DFT results

| Formula | Symmetry | Functional | Remark | Energy of mixing from Tl3PO4 and Tl3AsO4 in the P63 structure [meV/atom] |
|---|---|---|---|---|
| Tl₆AsPO₈ | No. 143 | HSE | doubtful: it includes the strain energy of another functional's geometry | 0.167 |